| formula | space group | system | theory | result | expt. |
|---|---|---|---|---|---|
| rock-salt BaS | Fm-3m | (110) surface, 11.4 Å film | PBE0@PBE | ionization potential 4.77 eV | BaS (cubic, Fm-3m): ionisation energy = 4.9 eV (298 K, photoelectric threshold) |
| MgZn5O6 | P-4m2 | - | PBE+D3(BJ) | volume 14.8 Å³/atom | - |